DFT results

When gaseous NbOCl (name: chlorooxoniobium) is calculated with ωB97M-V without VV10//ωB97X-D3(BJ) (remark: not checked against measurements), the mean static electronic polarizability is 10.6 Å³. We ran ωB97M-V without VV10//ωB97X-D3(BJ) on gaseous OsS2 (name: osmium disulfide) (remark: not checked against measurements) and found that its mean static electronic polarizability is 13.1 Å³.